Computed values

PBEsol gives polar orthorhombic (Pca21) HfO2 with Y on 6.25% of the cation sites, compensating vacancies on 1.56% of the O sites and uncompensated vacancies on 1.56% of the O sites (stress-free, one quasi-random Hf30Y2O62 cell, single domain, axis 1 the long one and 3 along the polarization as counted from fluorite) (remark: not checked against measurements) a C$_{44}$ of 84 GPa, a C$_{55}$ of 81 GPa and a C$_{66}$ of 115 GPa.
PBEsol gives Er-doped polar orthorhombic HfO$_{2}$ (Pca2₁) with Er on 6.25% of cation sites and charge-compensating vacancies on 1.56% of O sites (coherently strained (111) film, -2% biaxial, disorder represented by one Hf$_{30}$Er$_{2}$O$_{63}$ quasirandom cell, single ferroelectric domain, 1-axis long, 3-axis parallel to the fluorite-referenced polarization) (remark: not checked against measurements) a C$_{44}$ of 87 GPa, a C$_{55}$ of 88 GPa and a C$_{66}$ of 126 GPa.